DFT results

At the ωB97M-V//ωB97X-D3(BJ) level, gaseous GaCl2(OH2) (name: aquadichlorogallium) (remark: not checked against measurements) shows a first vertical ionization energy of 8.57 eV, an adiabatic ionization energy of 6.98 eV, a vertical electron affinity of 1.80 eV, an adiabatic EA (anion relaxes to weakly associated fragments) of 3.00 eV and a vertical detachment energy of the anion (weakly bound fragments) of 4.19 eV. According to ωB97M-V//ωB97X-D3(BJ), gaseous TiMeF3 (name: trifluoro(methyl)titanium) (remark: not checked against measurements) has a first vertical ionization energy of 11.28 eV, an adiabatic ionization energy of 10.31 eV, a vertical electron affinity of 0.56 eV, an EA_adiab of 1.38 eV and a VDE (anion) of 2.11 eV. According to CCSD(T)//ωB97X-D3(BJ), gaseous PCl5 (name: phosphorus pentachloride) has a first vertical ionization energy of 10.95 eV. According to CCSD(T)//ωB97X-D3(BJ), gaseous Y(SH) (name: (sulfanyl)yttrium) (remark: not checked against measurements) has a first vertical ionization energy of 6.50 eV, an adiabatic ionization energy of 6.49 eV, a vertical electron affinity of 0.47 eV, an EA_adiab of 0.55 eV and a VDE (anion) of 0.57 eV. According to ωB97M-V//ωB97X-D3(BJ), gaseous HfH2F (name: fluorodihydridohafnium) (remark: not checked against measurements; a structure keeps a stray imaginary mode) has a first vertical ionization energy of 7.94 eV, an adiabatic ionization energy of 7.43 eV, a vertical electron affinity of 0.55 eV and an EA_adiab of 0.62 eV. At the ωB97M-V//ωB97X-D3(BJ) level, gaseous TaFCl3 (name: trichlorofluorotantalum) (remark: not checked against measurements) shows a first vertical ionization energy of 8.02 eV, an adiabatic ionization energy of 7.33 eV and a vertical electron affinity of 1.28 eV. At the B2GP-PLYP-D3(BJ)//ωB97X-D3(BJ) level, gaseous CHCl2Br (name: bromodichloromethane) shows a first vertical ionization energy of 10.84 eV and an adiabatic ionization energy of 10.51 eV. According to B2GP-PLYP-D3(BJ)//ωB97X-D3(BJ), gaseous Co(SiH3)(CO)3 (name: tricarbonyl(silyl)cobalt) (remark: not checked against measurements; the double hybrid and the other functionals disagree; spin-contaminated) has a first vertical ionization energy of 9.61 eV, an adiabatic ionization energy of 9.20 eV, a vertical electron affinity of -0.78 eV, an EA_adiab of 0.61 eV and a VDE (anion) of 1.45 eV. At the r2SCAN-D4//ωB97X-D3(BJ) level, gaseous MoCl5(NHMe2) (name: pentachloro(dimethylamine)molybdenum) (remark: not checked against measurements) shows a first vertical ionization energy of 8.21 eV, a vertical electron affinity of 3.15 eV, an EA_adiab of 3.59 eV and a VDE (anion) of 3.63 eV. According to ωB97M-V//ωB97X-D3(BJ), gaseous Si(NH3) (name: amminesilicon) (remark: not checked against measurements) has a first vertical ionization energy of 6.33 eV, an adiabatic ionization energy of 6.27 eV, an adiabatic EA (anion relaxes to weakly associated fragments) of 0.57 eV and a vertical detachment energy of the anion (weakly bound fragments) of 1.48 eV. According to r2SCAN-D4//ωB97X-D3(BJ), gaseous HfCl3(NSi2H6) (name: trichloro(disilylamido)hafnium) (remark: not checked against measurements) has a first vertical ionization energy of 9.76 eV, an adiabatic ionization energy of 9.26 eV, a vertical electron affinity of 0.30 eV, an EA_adiab of 0.99 eV and a VDE (anion) of 2.30 eV. At the r2SCAN-D4//ωB97X-D3(BJ) level, gaseous Ag(CNMe) (name: (methyl isocyanide)silver) (remark: not checked against measurements) shows a first vertical ionization energy of 5.94 eV, an adiabatic ionization energy of 5.65 eV, a vertical electron affinity of 0.25 eV, an adiabatic EA (anion relaxes to weakly associated fragments) of 1.22 eV and a vertical detachment energy of the anion (weakly bound fragments) of 1.66 eV.